First-principles data

| compound | symmetry | system | experiment | theory | remark | result |
|---|---|---|---|---|---|---|
| (1 1 0)-oriented NbCrO4 surface | I41md | slab thickness = 9.4 Å | - | PBE | - | maximum spin magnetic moment on a single atom 2.283 μB |
| Ta2O5 | Pmmn | (010) surface, 6.5 Å film | - | r2SCAN | - | surface energy 0.83 J/m2 |
| (0001)-oriented SnGe surface | R-3m | 7.2 Å layer with hydrogen surface passivation | - | LDA | - | computed lowest direct bandgap 0.323 eV |
| AlInGaSe2S | Cm | - | - | LDA | doubtful: it includes the strain energy of another functional's geometry | E_f -0.63 eV atom⁻¹ |
| zinc-blende CdSe | - | substitutional indium on the cadmium site (InCd), 1 out of 16 | - | HSE06+D3(BJ) | - | computed energy gap between occupied and unoccupied states 0.000 eV; maximum spin magnetic moment on a single atom 0.066 μB |
| ZnF2 | P6222 | - | ZnF2 (P42/mnm): formation enthalpy = -764.4 kJ/mol (298 K, fluorine bomb calorimetry) | r2SCAN | - | E_f -2.39 eV atom⁻¹ |
| W4TaY | F-43m | neutral tantalum-on-tungsten antisite (TaW), 24-atom supercell, referenced to the pure elements | - | MACE-MPA-0 (machine-learned potential) | - | E_form 0.27 eV |
| (11-20)-oriented NiCo surface | R-3m | slab thickness = 6.1 Å | - | PBEsol | - | computed E_gap 0.00 eV |